Calculated properties

We ran r2SCAN+SOC on tetragonal Pt₄PdZn₅(110) surface (P4/mmm) (8.0-Å-thick slab) and found that its work function φ is 4.65 eV.